First-principles data

interstitial O at the Σ5 (210)[001] symmetric tilt grain boundary in CsCl-type RuAl, 0.84 solute atoms per nm²; DFT (PBEsol) (remark: not checked against measurements); segregation energy at the most favorable site relative to the corresponding bulk RuAl site, negative if segregating: -0.86 eV